GGA-PBEsol run on WCoRu3 in Cm, monoclinic, under uniaxial strain of +0.5% in the [001] direction finished: density of states within about 0.2 eV of the Fermi level = 0.984 states/eV per atom, energy relative to the unstrained cell = 0.293 meV/atom, uniaxial stress, positive in tension = 1.586 GPa
optB88-vdW run on TiPtSe2Te2 in P3m1, trigonal finished: density of states within about 0.2 eV of the Fermi level = 0.360 states/eV per atom